{"formula": "CrTaC₂", "sg": "#187", "xc": "RPBE+SOC", "calculated bandgap energy [eV]": 0.0}